DFT results

At the DFT (r2SCAN) level, ScMg5Pd2 in Immm shows a Sc 3d PDOS at EF (states/eV/Sc atom) of 1.27 and a Pd 4d PDOS at EF (states/eV/Pd atom) of 0.13.

According to DFT (r2SCAN), SrPtAuGa2 in P4/nmm has a Sr 4d PDOS at EF (states/eV/Sr atom) of 0.50, a Pt 5d PDOS at EF (states/eV/Pt atom) of 0.23, an Au 5d PDOS at EF (states/eV/Au atom) of 0.10, a Ga 4s PDOS at EF (states/eV/Ga atom) of 0.057 and a Ga 4p PDOS at EF (states/eV/Ga atom) of 0.54.

According to DFT (r2SCAN), CeCu2Ge2 in I4/mmm has a Ce 5d PDOS at EF (states/eV/Ce atom) of 0.33, a Ce 4f PDOS at EF (states/eV/Ce atom) of 0.63, a Cu 3d PDOS at EF (states/eV/Cu atom) of 0.065, a Ge 4s PDOS at EF (states/eV/Ge atom) of 0.010 and a Ge 4p PDOS at EF (states/eV/Ge atom) of 0.19.

At the r2SCAN+rVV10 level, La8As3PSe4 in R-3m shows a La 5d PDOS at EF (states/eV/La atom) of 0.62, a La 4f PDOS at EF (states/eV/La atom) of 0.11, an As 4s PDOS at EF (states/eV/As atom) of 0.001, an As 4p PDOS at EF (states/eV/As atom) of 0.072, a P 3p PDOS at EF (states/eV/P atom) of 0.060 and a Se 4p PDOS at EF (states/eV/Se atom) of 0.062.

According to r2SCAN+rVV10, Sr2CaAg3Bi4 in P-4m2 has a Sr 4d PDOS at EF (states/eV/Sr atom) of 0.095, a Ca 3d PDOS at EF (states/eV/Ca atom) of 0.040, an Ag 4d PDOS at EF (states/eV/Ag atom) of 0.026, a Bi 6s PDOS at EF (states/eV/Bi atom) of 0.025 and a Bi 6p PDOS at EF (states/eV/Bi atom) of 0.20.

At the DFT (r2SCAN) level, Hf2Ir6B in Fm-3m shows a Hf 5d PDOS at EF (states/eV/Hf atom) of 0.067, an Ir 5d PDOS at EF (states/eV/Ir atom) of 0.45 and a B 2p PDOS at EF (states/eV/B atom) of 0.061.

At the DFT (r2SCAN) level, Sc2Ir12Si7 in P-6 shows a Sc 3d PDOS at EF (states/eV/Sc atom) of 0.19, an Ir 5d PDOS at EF (states/eV/Ir atom) of 0.30 and a Si 3p PDOS at EF (states/eV/Si atom) of 0.13.

According to DFT (r2SCAN), HfCoGa5 in P4/mmm has a Hf 5d PDOS at EF (states/eV/Hf atom) of 0.52, a Co 3d PDOS at EF (states/eV/Co atom) of 0.58, a Ga 4s PDOS at EF (states/eV/Ga atom) of 0.050 and a Ga 4p PDOS at EF (states/eV/Ga atom) of 0.16.

At the DFT (r2SCAN) level, Mg6Au5In in Immm shows an Au 5d PDOS at EF (states/eV/Au atom) of 0.051, an In 5s PDOS at EF (states/eV/In atom) of 0.083 and an In 5p PDOS at EF (states/eV/In atom) of 0.60.

According to DFT (r2SCAN), Y3RhAg2In3 in P-62m has an Y 4d PDOS at EF (states/eV/Y atom) of 0.85, a Rh 4d PDOS at EF (states/eV/Rh atom) of 0.58, an Ag 4d PDOS at EF (states/eV/Ag atom) of 0.048, an In 5s PDOS at EF (states/eV/In atom) of 0.025 and an In 5p PDOS at EF (states/eV/In atom) of 0.58.

At the DFT (r2SCAN) level, Co5Ni in C2/m shows a Co 3d PDOS at EF (states/eV/Co atom) of 0.76 and a Ni 3d PDOS at EF (states/eV/Ni atom) of 0.81.

At the DFT (r2SCAN) level, NiIr2 in Immm shows a Ni 3d PDOS at EF (states/eV/Ni atom) of 0.95 and an Ir 5d PDOS at EF (states/eV/Ir atom) of 0.98.

According to DFT (r2SCAN), Pu2C3 in I-43d has a Pu 6d PDOS at EF (states/eV/Pu atom) of 0.30, a Pu 5f PDOS at EF (states/eV/Pu atom) of 0.84 and a C 2p PDOS at EF (states/eV/C atom) of 0.11.

According to DFT (r2SCAN), Zr2AuAl in Pmmm has a Zr 4d PDOS at EF (states/eV/Zr atom) of 1.03, an Au 5d PDOS at EF (states/eV/Au atom) of 0.14 and an Al 3p PDOS at EF (states/eV/Al atom) of 0.28.

According to DFT (r2SCAN), FeRhIr in I4mm has a Fe 3d PDOS at EF (states/eV/Fe atom) of 0.58, a Rh 4d PDOS at EF (states/eV/Rh atom) of 1.04 and an Ir 5d PDOS at EF (states/eV/Ir atom) of 1.07.

According to DFT (r2SCAN), Sc4PtZn3 in P4/mmm has a Sc 3d PDOS at EF (states/eV/Sc atom) of 0.96, a Pt 5d PDOS at EF (states/eV/Pt atom) of 0.19 and a Zn 3d PDOS at EF (states/eV/Zn atom) of 0.019.

At the DFT (r2SCAN) level, SrCu4Sb2 in R-3m shows a Sr 4d PDOS at EF (states/eV/Sr atom) of 0.55, a Cu 3d PDOS at EF (states/eV/Cu atom) of 0.077, a Sb 5s PDOS at EF (states/eV/Sb atom) of 0.011 and a Sb 5p PDOS at EF (states/eV/Sb atom) of 0.29.

According to DFT (r2SCAN), ZrTi2 in Cmcm has a Zr 4d PDOS at EF (states/eV/Zr atom) of 0.79 and a Ti 3d PDOS at EF (states/eV/Ti atom) of 1.14.

At the DFT (r2SCAN) level, MgPd5Ga2 in I4/mmm shows a Pd 4d PDOS at EF (states/eV/Pd atom) of 0.13, a Ga 4s PDOS at EF (states/eV/Ga atom) of 0.11 and a Ga 4p PDOS at EF (states/eV/Ga atom) of 0.18.

According to r2SCAN+rVV10, Ba2LaIn2Sb4 in C2/m has a Ba 5d PDOS at EF (states/eV/Ba atom) of 0.38, a La 5d PDOS at EF (states/eV/La atom) of 0.67, a La 4f PDOS at EF (states/eV/La atom) of 0.062, an In 5s PDOS at EF (states/eV/In atom) of 0.32, an In 5p PDOS at EF (states/eV/In atom) of 0.15 and a Sb 5s PDOS at EF (states/eV/Sb atom) of 0.016.

According to DFT (r2SCAN), CaTiSb in P4/nmm has a Ca 3d PDOS at EF (states/eV/Ca atom) of 0.069, a Ti 3d PDOS at EF (states/eV/Ti atom) of 0.34, a Sb 5s PDOS at EF (states/eV/Sb atom) of 0.00 and a Sb 5p PDOS at EF (states/eV/Sb atom) of 0.014.

At the DFT (r2SCAN) level, NiRhSi2 in P4mm shows a Ni 3d PDOS at EF (states/eV/Ni atom) of 0.21, a Rh 4d PDOS at EF (states/eV/Rh atom) of 0.42 and a Si 3p PDOS at EF (states/eV/Si atom) of 0.19.

According to DFT (r2SCAN), YRh2Zn2 in P4/mbm has an Y 4d PDOS at EF (states/eV/Y atom) of 0.25, a Rh 4d PDOS at EF (states/eV/Rh atom) of 0.25 and a Zn 3d PDOS at EF (states/eV/Zn atom) of 0.006.

According to r2SCAN+rVV10, SrLa5Se6 in C2/m has a Sr 4d PDOS at EF (states/eV/Sr atom) of 0.30, a La 5d PDOS at EF (states/eV/La atom) of 0.84, a La 4f PDOS at EF (states/eV/La atom) of 0.19 and a Se 4p PDOS at EF (states/eV/Se atom) of 0.058.

At the DFT (r2SCAN) level, Hf2Pt9Bi in P4/mmm shows a Hf 5d PDOS at EF (states/eV/Hf atom) of 0.19, a Pt 5d PDOS at EF (states/eV/Pt atom) of 0.19, a Bi 6s PDOS at EF (states/eV/Bi atom) of 0.087 and a Bi 6p PDOS at EF (states/eV/Bi atom) of 0.74.

At the DFT (r2SCAN) level, Ca3Cu7Ag2 in R-3m shows a Ca 3d PDOS at EF (states/eV/Ca atom) of 0.40, a Cu 3d PDOS at EF (states/eV/Cu atom) of 0.088 and an Ag 4d PDOS at EF (states/eV/Ag atom) of 0.031.

According to DFT (r2SCAN), Ba4IrAu in I4/mcm has a Ba 5d PDOS at EF (states/eV/Ba atom) of 0.49, an Ir 5d PDOS at EF (states/eV/Ir atom) of 0.16 and an Au 5d PDOS at EF (states/eV/Au atom) of 0.020.

According to DFT (r2SCAN), MnIrPtAl in I-4m2 has a Mn 3d PDOS at EF (states/eV/Mn atom) of 0.14, an Ir 5d PDOS at EF (states/eV/Ir atom) of 0.24, a Pt 5d PDOS at EF (states/eV/Pt atom) of 0.13 and an Al 3p PDOS at EF (states/eV/Al atom) of 0.13.

At the r2SCAN+rVV10 level, Na4MnPu3Se8 in R-3m shows a Mn 3d PDOS at EF (states/eV/Mn atom) of 0.022, a Pu 6d PDOS at EF (states/eV/Pu atom) of 0.039, a Pu 5f PDOS at EF (states/eV/Pu atom) of 2.73 and a Se 4p PDOS at EF (states/eV/Se atom) of 0.045.

According to DFT (r2SCAN), Ca2MgCu2 in C2/c has a Ca 3d PDOS at EF (states/eV/Ca atom) of 0.53 and a Cu 3d PDOS at EF (states/eV/Cu atom) of 0.063.

At the DFT (r2SCAN) level, VPdSi in Pnma shows a V 3d PDOS at EF (states/eV/V atom) of 0.19, a Pd 4d PDOS at EF (states/eV/Pd atom) of 0.042 and a Si 3p PDOS at EF (states/eV/Si atom) of 0.040.

According to DFT (r2SCAN), Ca2Cu3AgGa4 in P-4m2 has a Ca 3d PDOS at EF (states/eV/Ca atom) of 0.45, a Cu 3d PDOS at EF (states/eV/Cu atom) of 0.12, an Ag 4d PDOS at EF (states/eV/Ag atom) of 0.089, a Ga 4s PDOS at EF (states/eV/Ga atom) of 0.054 and a Ga 4p PDOS at EF (states/eV/Ga atom) of 0.62.